[PW91] BaSrHfTiO6 (space group Cm) (remark: doubtful: it includes the strain energy of another functional's geometry): energy of mixing from BaSrTi2O6 and BaSrHf2O6 in the Imm2 structure = 9.392 meV/atom